TASK gives H_i near the a-HfO₂/a-Al₂O₃ interface (z = 2.3 Å into a-HfO₂ (z = 0 at interface 2), nearest bonded atoms 1 O at q = +1 and 2 Hf at q = -1) (remark: one site in one model; a metastable level in HSE06; the H stays a proton, with its electrons on the stack's own atoms; the same calculation in HSE06 missed its lab check) a defect level (+1/0) above EV of a-HfO₂ of 4.57 eV.